Relaxed structures from a DFT study of a C dangling bond (backed by three Si, a C adatom on the hollow site) near the interface of SiO2 on the polar faces of 4H-SiC (model 3)

They can include metastable forms and reference structures, such as a clean host or a free molecule. Learned potentials proposed many of the starting structures, and made any amorphous part.

A reaction's end (C91H8O62Si119), relaxed in r2SCAN:
280
Lattice="11.0972 0 0 -0.4268 11.089 0 -0.2774 0.1456 26.3739" pbc="T T T"
C 4.119 4.498 0.596
C 3.269 7.487 0.581
C 0.034 0.055 0.74
C 8.029 0.79 0.663
C 5.026 1.528 0.69
C 1.955 2.186 0.743
C 10.125 3.014 0.72
C 7.131 3.766 0.669
C 1.15 5.223 0.735
C 5.505 9.647 0.668
C 9.294 5.969 0.783
C 6.308 6.711 0.75
C 0.329 8.175 0.782
C 8.506 8.984 0.811
C 2.412 10.412 0.833
Si 3.712 2.754 1.224
Si 9.768 1.265 1.265
Si 6.734 2.029 1.3
Si 0.722 3.5 1.326
Si 8.845 4.244 1.312
Si 5.846 4.983 1.295
Si 2.862 5.741 1.255
Si 8.025 7.206 1.333
Si 5.008 7.943 1.291
Si 4.186 10.886 1.272
Si -0.108 6.458 1.358
Si 2.025 8.659 1.365
Si 10.225 9.448 1.396
Si 7.17 10.186 1.36
Si 1.621 0.546 1.611
C 9.726 1.277 3.192
C 6.724 2.022 3.191
C 3.719 2.762 3.156
C 0.743 3.499 3.221
C 8.851 4.237 3.208
C 5.855 4.981 3.186
C 2.881 5.731 3.17
C -0.101 6.46 3.243
C 8.013 7.217 3.221
C 5.006 7.941 3.19
C 7.162 10.164 3.233
C 4.166 10.889 3.19
C 2.036 8.666 3.253
C 10.173 9.426 3.275
C 1.611 0.544 3.401
Si 6.298 0.299 3.84
Si 8.436 2.51 3.829
Si 5.434 3.256 3.811
Si 2.455 4.001 3.819
Si 7.573 5.476 3.829
Si 4.58 6.215 3.824
Si 6.72 8.432 3.84
Si 3.341 1.049 3.876
Si 0.308 1.794 3.897
Si 10.561 4.736 3.852
Si 1.607 6.944 3.863
Si 9.722 7.696 3.87
Si 3.74 9.169 3.852
Si 0.764 9.886 3.935
Si 8.876 10.653 3.864
C 6.299 0.295 5.735
C 8.434 2.512 5.73
C 5.44 3.256 5.714
C 2.46 3.999 5.726
C 10.569 4.739 5.748
C 7.575 5.475 5.728
C 4.585 6.216 5.723
C 6.719 8.428 5.736
C 3.738 9.173 5.75
C 3.328 1.045 5.764
C 0.318 1.787 5.779
C 1.609 6.949 5.758
C 9.717 7.694 5.762
C 0.759 9.9 5.809
C 8.867 10.647 5.757
Si 6.721 2.023 6.347
Si 5.864 4.983 6.346
Si 1.609 0.552 6.396
Si 9.71 1.284 6.378
Si 3.74 2.773 6.364
Si 0.754 3.513 6.379
Si 8.86 4.243 6.354
Si 2.885 5.72 6.37
Si -0.098 6.464 6.383
Si 8.005 7.199 6.363
Si 5.012 7.935 6.367
Si 2.039 8.668 6.403
Si 10.142 9.414 6.403
Si 7.154 10.149 6.364
Si 4.17 10.894 6.378
C 6.719 2.02 8.232
C 3.733 2.771 8.249
C 8.867 4.247 8.238
C 5.862 4.983 8.236
C 8.011 7.201 8.25
C 1.605 0.552 8.29
C 9.714 1.28 8.256
C 0.758 3.512 8.27
C 2.882 5.722 8.264
C -0.093 6.473 8.275
C 5.009 7.932 8.257
C 2.034 8.673 8.293
C 10.144 9.417 8.294
C 7.155 10.141 8.253
C 4.162 10.891 8.261
Si 7.153 3.752 8.844
Si 10.989 0.055 8.921
Si 8.005 0.783 8.862
Si 5.003 1.536 8.873
Si 2.037 2.281 8.911
Si 10.143 3.004 8.875
Si 4.152 4.489 8.889
Si 1.179 5.238 8.91
Si 9.297 5.977 8.881
Si 6.305 6.71 8.87
Si 3.305 7.437 8.92
Si 0.329 8.194 8.94
Si 8.442 8.917 8.912
Si 5.443 9.656 8.882
Si 2.457 10.4 8.913
C 7.999 0.772 10.736
C 7.157 3.754 10.714
C -0.112 0.06 10.829
C 4.992 1.535 10.761
C 2.036 2.285 10.818
C 10.142 2.994 10.757
C 4.143 4.489 10.786
C 1.172 5.241 10.81
C 9.313 5.982 10.77
C 6.314 6.714 10.751
C 3.296 7.431 10.832
C 8.455 8.911 10.824
C 5.441 9.65 10.767
C 2.454 10.403 10.808
C 0.335 8.209 10.861
Si 6.719 2.021 11.304
Si 8.876 4.247 11.331
Si 5.87 4.986 11.328
Si 1.605 0.555 11.433
Si 9.672 1.285 11.411
Si 0.735 3.516 11.41
Si 8.023 7.17 11.423
Si 5.019 7.921 11.393
Si 7.152 10.14 11.385
Si 4.168 10.889 11.393
Si 3.748 2.776 11.456
Si 2.866 5.702 11.478
Si -0.089 6.479 11.463
Si 2.048 8.695 11.495
Si 10.15 9.437 11.508
C 6.71 1.981 13.121
C 8.921 4.266 13.16
C 5.838 5.006 13.151
C 1.606 0.583 13.316
C 9.641 1.274 13.332
C 0.708 3.519 13.29
C 8.035 7.154 13.346
C 5.023 7.894 13.265
C 7.14 10.114 13.258
C 4.182 10.881 13.277
C 3.752 2.773 13.433
C 2.853 5.681 13.438
C -0.061 6.497 13.379
C 2.079 8.722 13.436
C 10.159 9.462 13.474
Si 6.314 0.318 13.782
Si 0.253 1.792 13.837
Si 6.733 8.371 13.843
Si 3.349 1.015 13.915
Si 8.356 2.587 13.858
Si 5.545 3.275 13.892
Si 10.529 4.772 13.894
Si 7.56 5.375 13.88
Si 4.614 6.16 13.872
H 7.155 3.752 13.972
Si 2.372 3.92 14.046
Si 1.644 6.999 14.045
Si 9.725 7.696 14.013
Si 3.85 9.164 13.974
Si 8.781 10.651 13.996
Si 0.806 9.993 14.07
C 7.158 3.731 15.059
O 6.425 0.509 15.399
O 0.085 1.865 15.448
O 3.413 0.853 15.539
O 10.259 4.859 15.524
O 4.814 5.981 15.482
H 9.696 7.659 15.495
O 6.703 8.254 15.467
O 4.225 9.142 15.607
O 8.458 10.683 15.628
O 2.041 3.635 15.679
O 1.753 7.18 15.685
O 1.012 10.246 15.715
Si 0.999 2.647 16.524
Si 5.553 8.743 16.504
Si 7.109 11.097 16.459
Si 2.396 0.171 16.598
Si 10.515 4.887 17.117
Si 4.715 6.048 17.083
Si 1.865 6.749 17.244
O 1.692 1.446 17.339
O 6.316 9.937 17.294
O 7.915 1.197 17.461
O -0.02 3.418 17.514
O 0.608 5.848 17.548
O 3.183 5.876 17.514
O 5.221 7.533 17.521
O 5.523 4.859 17.786
O 2.732 10.539 17.81
O 9.323 5.512 18.024
O 1.827 7.869 18.411
Si 7.615 1.669 18.954
O 7.063 3.183 19.024
Si 5.745 4.102 19.192
Si 9.63 6.283 19.446
O 10.512 7.663 19.425
Si 2.594 10.538 19.425
O 4.486 3.171 19.614
O 6.541 0.683 19.684
Si 0.916 8.23 19.715
O 9.012 1.595 19.775
O 1.168 9.84 19.837
O 3.846 9.62 19.915
O 8.184 6.692 20.019
O 3.08 0.944 20.06
O 5.989 5.221 20.332
O 10.425 5.185 20.355
O 5.884 7.873 20.517
Si 3.866 2.188 20.753
Si 6.776 6.554 20.788
Si 4.785 8.94 21.042
O 1.365 7.628 21.164
Si 6.292 0.606 21.297
Si 9.066 1.688 21.381
O 5.042 1.553 21.672
O 2.939 3.06 21.744
O 9.427 3.186 21.819
Si 10.364 4.496 21.814
O 5.59 10.166 21.755
O 10.138 0.658 22.002
O 7.618 1.235 21.981
O 2.805 5.706 22.09
O 3.816 8.141 22.05
Si 2.473 7.282 22.294
O 0.705 4.144 22.433
O 7.109 6.379 22.369
Si 2.307 4.258 22.615
O 9.651 5.558 22.782
O 8.736 9.64 23.251
Si 8.26 5.996 23.427
Si 9.502 11.058 23.44
O 2.014 7.6 23.855
O -0.127 11.013 24.112
O 2.71 4.19 24.201
O 8.668 7.28 24.303
Si 8.057 8.742 24.416
O 9.034 0.835 24.463
O 7.776 4.913 24.498
O 6.45 8.617 24.519
O 5.282 4.139 24.602
O 7.141 2.432 24.658
O 3.958 9.117 24.682
O 5.962 11.104 24.66
O 4.078 6.411 24.753
Si 3.166 7.736 25.044
Si 3.918 4.827 25.1
Si 7.594 0.994 25.183
Si 6.76 3.88 25.19
Si 5.385 9.676 25.186
Si 0.821 0.392 25.557
O 1.361 1.967 25.696
O 8.541 9.439 25.785
O 1.745 10.548 25.782
H 4.756 1.655 25.964
H 9.881 3.185 25.995
H 0.819 5.363 26.01
H 6.05 6.855 26.029
H 9.051 6.129 26.068
H 0.052 8.331 26.058

A reaction's end (C91H8O62Si119), relaxed in r2SCAN:
280
Lattice="11.0972 0 0 -0.4268 11.089 0 -0.2774 0.1456 26.3739" pbc="T T T"
C 4.123 4.497 0.594
C 3.272 7.486 0.579
C 0.037 0.053 0.737
C 8.031 0.789 0.661
C 5.029 1.526 0.687
C 1.958 2.185 0.741
C 10.129 3.013 0.717
C 7.135 3.765 0.666
C 1.153 5.222 0.733
C 6.312 6.71 0.748
C 5.508 9.646 0.665
C 9.297 5.968 0.782
C 0.332 8.174 0.78
C 8.509 8.984 0.81
C 2.414 10.411 0.831
Si 3.715 2.753 1.223
Si 9.771 1.264 1.263
Si 6.737 2.028 1.298
Si 0.725 3.498 1.324
Si 8.848 4.243 1.31
Si 5.849 4.982 1.293
Si 2.865 5.74 1.254
Si 8.028 7.205 1.332
Si 5.011 7.942 1.289
Si 4.188 10.885 1.271
Si -0.105 6.457 1.357
Si 2.028 8.658 1.364
Si 10.228 9.447 1.395
Si 7.173 10.185 1.359
Si 1.624 0.545 1.609
C 9.729 1.276 3.19
C 6.727 2.021 3.188
C 3.722 2.76 3.154
C 0.746 3.498 3.218
C 8.854 4.236 3.205
C 5.859 4.98 3.184
C 2.884 5.73 3.167
C -0.098 6.459 3.241
C 8.016 7.216 3.219
C 5.009 7.941 3.188
C 7.165 10.163 3.231
C 4.169 10.888 3.188
C 2.039 8.665 3.251
C 10.176 9.425 3.273
C 1.614 0.543 3.4
Si 6.301 0.298 3.839
Si 8.439 2.508 3.827
Si 5.437 3.255 3.809
Si 2.458 4 3.818
Si 7.576 5.474 3.827
Si 4.583 6.215 3.822
Si 6.723 8.431 3.839
Si 3.344 1.047 3.875
Si 0.311 1.792 3.897
Si 10.565 4.735 3.851
Si 1.61 6.943 3.862
Si 9.726 7.695 3.87
Si 3.743 9.168 3.851
Si 0.767 9.885 3.936
Si 8.879 10.652 3.863
C 6.302 0.293 5.734
C 8.438 2.51 5.728
C 5.443 3.254 5.711
C 2.463 3.999 5.724
C 10.573 4.738 5.746
C 7.579 5.474 5.726
C 4.588 6.215 5.721
C 6.722 8.426 5.734
C 3.741 9.172 5.748
C 3.33 1.044 5.763
C 0.321 1.786 5.778
C 1.612 6.949 5.756
C 9.72 7.693 5.762
C 0.762 9.899 5.81
C 8.87 10.646 5.757
Si 6.725 2.021 6.344
Si 5.867 4.982 6.343
Si 1.612 0.552 6.399
Si 9.714 1.283 6.378
Si 3.743 2.772 6.362
Si 0.759 3.512 6.379
Si 8.864 4.242 6.351
Si 2.888 5.719 6.369
Si -0.094 6.463 6.383
Si 8.009 7.199 6.362
Si 5.015 7.934 6.365
Si 2.042 8.668 6.404
Si 10.144 9.413 6.406
Si 7.157 10.147 6.365
Si 4.173 10.892 6.377
C 6.722 2.017 8.228
C 3.735 2.77 8.246
C 8.873 4.246 8.234
C 5.864 4.983 8.231
C 8.015 7.2 8.247
C 1.607 0.552 8.293
C 9.718 1.278 8.255
C 0.763 3.511 8.269
C 2.885 5.722 8.261
C -0.089 6.473 8.275
C 5.012 7.931 8.255
C 2.037 8.672 8.294
C 10.146 9.417 8.298
C 7.158 10.138 8.254
C 4.164 10.889 8.26
Si 7.157 3.751 8.833
Si 10.99 0.055 8.928
Si 8.009 0.78 8.86
Si 5.005 1.534 8.869
Si 2.042 2.281 8.916
Si 10.148 3.001 8.873
Si 4.154 4.487 8.885
Si 1.182 5.237 8.91
Si 9.3 5.977 8.879
Si 6.309 6.71 8.866
Si 3.308 7.436 8.92
Si 0.331 8.194 8.943
Si 8.444 8.913 8.918
Si 5.446 9.655 8.882
Si 2.459 10.4 8.915
C 8.003 0.768 10.734
C 7.162 3.753 10.698
C 6.318 6.713 10.746
C -0.114 0.063 10.84
C 4.995 1.533 10.754
C 2.045 2.287 10.826
C 10.149 2.991 10.753
C 4.146 4.488 10.78
C 1.176 5.24 10.812
C 9.318 5.981 10.766
C 3.299 7.432 10.831
C 8.455 8.903 10.833
C 5.443 9.648 10.768
C 2.455 10.405 10.81
C 0.336 8.208 10.865
Si 6.722 2.02 11.285
Si 8.88 4.245 11.312
Si 5.875 4.984 11.309
Si 1.607 0.558 11.44
Si 9.667 1.291 11.427
Si 0.739 3.514 11.413
Si 8.024 7.157 11.438
Si 5.024 7.918 11.392
Si 7.154 10.136 11.389
Si 4.172 10.89 11.392
Si 3.761 2.778 11.467
Si 2.872 5.701 11.475
Si -0.086 6.477 11.465
Si 2.05 8.696 11.493
Si 10.149 9.436 11.516
C 6.717 2 13.096
C 8.906 4.256 13.134
C 5.857 4.989 13.126
C 1.607 0.591 13.324
C 0.71 3.52 13.294
C 5.029 7.884 13.267
C 7.141 10.112 13.265
C 4.191 10.886 13.276
C 9.614 1.301 13.354
C 3.793 2.784 13.449
C 2.866 5.679 13.437
C -0.062 6.489 13.386
C 8.028 7.113 13.367
C 2.082 8.724 13.43
C 10.155 9.462 13.481
Si 6.324 0.336 13.775
Si 0.24 1.797 13.846
Si 6.74 8.355 13.849
Si 3.362 1.027 13.92
Si 8.284 2.656 13.863
Si 5.648 3.303 13.893
Si 10.513 4.761 13.889
Si 7.537 5.268 13.885
Si 4.633 6.142 13.866
Si 2.389 3.917 14.045
Si 1.652 6.998 14.038
Si 9.717 7.685 14.02
Si 3.855 9.164 13.966
Si 8.779 10.663 14.002
Si 0.808 9.996 14.071
C 7.165 3.731 15.113
O 6.445 0.556 15.393
O 3.425 0.849 15.544
O 0.093 1.867 15.459
O 10.208 4.826 15.521
O 4.854 5.943 15.479
H 9.703 7.653 15.504
O 6.701 8.255 15.476
O 4.223 9.148 15.6
O 8.457 10.678 15.637
O 2.051 3.64 15.68
O 1.778 7.198 15.676
O 1.017 10.245 15.718
H 7.17 3.725 16.198
Si 1.016 2.648 16.526
Si 5.544 8.747 16.499
Si 7.108 11.103 16.457
Si 2.403 0.169 16.598
Si 10.511 4.882 17.106
Si 4.709 6.045 17.076
Si 1.866 6.753 17.23
O 1.708 1.447 17.343
O 6.296 9.952 17.286
O 7.913 1.201 17.466
O 0.005 3.43 17.52
O 0.585 5.877 17.502
O 3.175 5.861 17.492
O 5.202 7.534 17.512
O 5.517 4.863 17.799
O 2.733 10.53 17.812
O 9.319 5.489 18.028
O 1.837 7.851 18.418
Si 7.609 1.666 18.962
O 7.047 3.179 19.009
Si 5.732 4.1 19.206
Si 9.632 6.265 19.447
O 10.515 7.644 19.424
Si 2.592 10.528 19.425
O 4.476 3.167 19.624
O 6.537 0.679 19.691
Si 0.918 8.216 19.716
O 9.005 1.607 19.783
O 1.166 9.827 19.834
O 3.844 9.613 19.918
O 8.185 6.674 20.02
O 3.075 0.934 20.064
O 5.987 5.213 20.347
O 10.431 5.167 20.352
O 5.889 7.868 20.512
Si 3.856 2.177 20.76
Si 6.778 6.55 20.793
Si 4.786 8.931 21.042
O 1.365 7.619 21.166
Si 6.287 0.598 21.304
Si 9.06 1.689 21.39
O 5.036 1.544 21.676
O 2.928 3.048 21.75
O 9.419 3.187 21.834
Si 10.364 4.492 21.819
O 5.589 10.157 21.757
O 10.135 0.656 22.001
O 7.613 1.232 21.986
O 3.821 8.125 22.048
O 2.801 5.696 22.09
Si 2.474 7.273 22.295
O 0.701 4.137 22.445
O 7.11 6.383 22.374
Si 2.303 4.25 22.622
O 9.653 5.571 22.769
O 8.739 9.636 23.25
Si 8.264 5.996 23.428
Si 9.504 11.055 23.44
O 2.015 7.596 23.855
O -0.124 11.013 24.109
O 2.715 4.185 24.204
O 8.669 7.277 24.308
Si 8.058 8.74 24.416
O 9.034 0.833 24.459
O 7.788 4.901 24.489
O 6.451 8.615 24.515
O 5.289 4.145 24.597
O 7.137 2.427 24.656
O 4.079 6.41 24.75
O 3.96 9.114 24.678
O 5.964 11.101 24.655
Si 3.168 7.734 25.044
Si 3.923 4.826 25.101
Si 7.595 0.991 25.182
Si 6.765 3.878 25.188
Si 5.386 9.674 25.184
Si 0.824 0.39 25.556
O 1.364 1.965 25.694
O 8.541 9.44 25.784
O 1.748 10.546 25.779
H 4.759 1.654 25.962
H 9.885 3.182 25.993
H 0.822 5.361 26.008
H 6.053 6.854 26.027
H 9.055 6.128 26.067
H 0.054 8.331 26.056

A reaction's end (C91H8O62Si119), relaxed in HSE06:
280
Lattice="11.0972 0 0 -0.4268 11.089 0 -0.2774 0.1456 26.3739" pbc="T T T"
C 4.114 4.496 0.611
C 3.269 7.486 0.592
C 8.028 0.79 0.679
C 5.024 1.527 0.708
C 10.125 3.015 0.738
C 7.129 3.766 0.683
C 5.503 9.647 0.686
C 0.034 0.056 0.756
C 1.952 2.184 0.754
C 1.149 5.222 0.752
C 9.291 5.97 0.798
C 6.307 6.711 0.768
C 0.329 8.174 0.799
C 8.508 8.981 0.82
C 2.407 10.414 0.837
Si 3.708 2.752 1.244
Si 9.768 1.266 1.283
Si 6.732 2.029 1.316
Si 0.722 3.499 1.345
Si 8.843 4.245 1.327
Si 5.842 4.983 1.308
Si 2.86 5.742 1.271
Si 5.006 7.942 1.307
Si 4.182 10.886 1.288
Si -0.11 6.458 1.374
Si 8.024 7.206 1.354
Si 2.025 8.66 1.378
Si 10.225 9.448 1.414
Si 7.172 10.184 1.373
Si 1.621 0.546 1.628
C 9.726 1.277 3.204
C 6.724 2.022 3.203
C 3.718 2.762 3.169
C 0.743 3.499 3.235
C 8.85 4.238 3.219
C 5.854 4.981 3.197
C 2.881 5.732 3.18
C 8.012 7.217 3.236
C 5.005 7.942 3.201
C 7.163 10.163 3.243
C 4.165 10.889 3.201
C -0.101 6.46 3.256
C 2.037 8.667 3.263
C 10.174 9.427 3.288
C 1.611 0.544 3.417
Si 6.298 0.298 3.848
Si 8.436 2.51 3.838
Si 5.433 3.256 3.82
Si 2.455 4.003 3.83
Si 7.572 5.476 3.838
Si 4.58 6.216 3.833
Si 6.719 8.433 3.85
Si 3.341 1.049 3.888
Si 0.307 1.794 3.909
Si 10.561 4.737 3.862
Si 1.607 6.945 3.872
Si 9.722 7.697 3.881
Si 3.739 9.17 3.863
Si 0.765 9.886 3.947
Si 8.876 10.653 3.875
C 6.299 0.294 5.74
C 8.435 2.512 5.735
C 5.44 3.256 5.718
C 2.461 4.001 5.732
C 7.575 5.476 5.733
C 4.585 6.217 5.728
C 6.719 8.428 5.741
C 3.328 1.046 5.772
C 0.319 1.788 5.786
C 10.57 4.74 5.754
C 1.61 6.952 5.763
C 9.718 7.696 5.77
C 3.738 9.174 5.756
C 0.759 9.901 5.819
C 8.867 10.648 5.764
Si 6.722 2.022 6.347
Si 5.864 4.984 6.346
Si 1.61 0.554 6.403
Si 9.711 1.285 6.382
Si 3.74 2.774 6.367
Si 0.756 3.515 6.383
Si 8.862 4.244 6.354
Si 2.886 5.721 6.373
Si -0.097 6.465 6.387
Si 8.006 7.2 6.365
Si 5.012 7.936 6.369
Si 2.04 8.669 6.409
Si 10.142 9.415 6.411
Si 7.155 10.148 6.369
Si 4.17 10.894 6.381
C 6.72 2.018 8.228
C 3.733 2.773 8.247
C 8.871 4.248 8.234
C 5.862 4.985 8.231
C 8.013 7.203 8.247
C 1.605 0.555 8.295
C 9.716 1.28 8.255
C 0.762 3.514 8.271
C 2.882 5.724 8.262
C -0.09 6.476 8.275
C 5.009 7.933 8.256
C 2.035 8.675 8.296
C 10.145 9.42 8.3
C 7.156 10.14 8.254
C 4.162 10.891 8.261
Si 7.156 3.753 8.829
Si 10.989 0.058 8.927
Si 8.008 0.782 8.857
Si 5.003 1.537 8.867
Si 2.04 2.283 8.915
Si 10.146 3.003 8.87
Si 4.152 4.489 8.883
Si 1.18 5.24 8.909
Si 9.299 5.98 8.875
Si 6.308 6.712 8.862
Si 3.306 7.438 8.919
Si 0.329 8.197 8.943
Si 8.443 8.915 8.916
Si 5.444 9.657 8.88
Si 2.457 10.402 8.914
C 8.002 0.769 10.726
C 4.992 1.536 10.748
C 10.148 2.993 10.746
C 7.161 3.755 10.69
C 6.317 6.716 10.737
C -0.115 0.067 10.835
C 2.045 2.291 10.822
C 4.143 4.49 10.774
C 1.175 5.244 10.806
C 9.318 5.985 10.758
C 3.297 7.434 10.826
C 8.455 8.905 10.827
C 5.442 9.65 10.763
C 2.454 10.408 10.806
C 0.336 8.212 10.86
Si 6.721 2.022 11.271
Si 8.88 4.248 11.299
Si 5.873 4.987 11.294
Si 1.605 0.562 11.432
Si 9.665 1.295 11.419
Si 0.738 3.518 11.404
Si 8.023 7.159 11.428
Si 5.023 7.919 11.382
Si 7.154 10.139 11.378
Si 4.171 10.893 11.384
Si 3.76 2.781 11.462
Si 2.871 5.704 11.469
Si -0.087 6.481 11.457
Si 2.05 8.699 11.487
Si 10.149 9.44 11.508
C 6.715 2.001 13.078
C 8.908 4.26 13.119
C 5.856 4.992 13.107
C 1.606 0.597 13.313
C 9.609 1.308 13.343
C 0.708 3.526 13.282
C 5.029 7.885 13.254
C 7.141 10.113 13.251
C 4.192 10.889 13.267
C 3.796 2.788 13.44
C 2.864 5.683 13.427
C -0.061 6.495 13.375
C 8.028 7.11 13.351
C 2.083 8.73 13.421
C 10.156 9.467 13.467
Si 6.327 0.338 13.761
Si 0.238 1.804 13.83
Si 8.281 2.661 13.842
Si 6.742 8.355 13.828
Si 3.361 1.03 13.909
Si 5.65 3.307 13.872
Si 10.513 4.768 13.878
Si 7.536 5.268 13.863
Si 4.633 6.143 13.851
Si 2.388 3.92 14.029
Si 1.651 7.005 14.028
Si 9.714 7.69 14.002
Si 3.859 9.166 13.953
Si 8.778 10.667 13.985
Si 0.808 10.002 14.058
C 7.163 3.736 15.084
O 6.458 0.562 15.375
O 0.088 1.878 15.441
O 3.421 0.848 15.531
O 10.206 4.842 15.509
O 4.856 5.936 15.461
H 9.694 7.662 15.484
O 6.712 8.251 15.452
O 4.236 9.143 15.582
O 8.461 10.679 15.619
O 2.049 3.642 15.659
O 1.771 7.208 15.665
O 1.013 10.255 15.702
H 7.166 3.73 16.169
Si 7.115 11.1 16.438
Si 1.012 2.658 16.504
Si 5.558 8.741 16.474
Si 2.395 0.178 16.584
Si 10.515 4.894 17.093
Si 4.712 6.045 17.056
Si 1.865 6.768 17.219
O 1.701 1.458 17.32
O 6.305 9.946 17.258
O 7.917 1.188 17.457
O 0.006 3.441 17.497
O 0.591 5.883 17.488
O 3.178 5.885 17.473
O 5.221 7.528 17.486
O 5.502 4.855 17.784
O 2.714 10.545 17.807
O 9.333 5.5 18.024
O 1.83 7.855 18.414
Si 7.609 1.659 18.948
O 7.04 3.168 18.983
Si 5.734 4.097 19.189
Si 9.63 6.279 19.443
O 10.52 7.65 19.428
Si 2.584 10.539 19.419
O 4.478 3.174 19.625
O 6.536 0.68 19.677
Si 0.92 8.222 19.717
O 9 1.595 19.773
O 1.165 9.832 19.833
O 3.837 9.624 19.912
O 8.181 6.701 19.995
O 3.068 0.945 20.057
O 6.006 5.215 20.319
O 10.406 5.184 20.366
O 5.875 7.864 20.506
Si 3.853 2.184 20.754
Si 6.781 6.555 20.773
Si 4.781 8.938 21.03
O 1.371 7.63 21.166
Si 6.285 0.601 21.286
Si 9.06 1.676 21.379
O 5.031 1.54 21.661
O 2.936 3.059 21.748
O 5.592 10.16 21.735
O 9.442 3.167 21.813
Si 10.361 4.486 21.819
O 10.119 0.639 22.007
O 7.606 1.239 21.968
O 3.818 8.141 22.042
O 2.801 5.707 22.095
O 7.121 6.376 22.349
Si 2.478 7.283 22.297
O 0.707 4.146 22.429
Si 2.305 4.259 22.619
O 9.639 5.526 22.799
O 8.762 9.626 23.278
Si 8.249 5.987 23.426
Si 9.501 11.056 23.455
O 2.03 7.601 23.859
O -0.128 11.046 24.126
O 2.707 4.191 24.202
O 8.661 7.268 24.298
Si 8.069 8.734 24.434
O 9.017 0.819 24.471
O 7.74 4.919 24.496
O 6.463 8.631 24.538
O 5.268 4.115 24.624
O 7.146 2.432 24.676
O 3.971 9.104 24.697
O 5.952 11.108 24.685
O 4.076 6.399 24.77
Si 3.91 4.817 25.115
Si 3.174 7.728 25.056
Si 7.587 0.993 25.201
Si 6.75 3.876 25.205
Si 5.389 9.676 25.207
Si 0.82 0.402 25.577
O 1.362 1.971 25.729
O 8.553 9.409 25.811
O 1.741 10.56 25.805
H 4.753 1.655 25.984
H 9.882 3.183 26.014
H 0.817 5.359 26.029
H 6.049 6.859 26.048
H 9.044 6.134 26.083
H 0.05 8.332 26.076
